Calculated properties

1. Al2Ru3ReLu2 [Pn-3m]: DFT (r2SCAN) volume per atom 16 Å³ per atom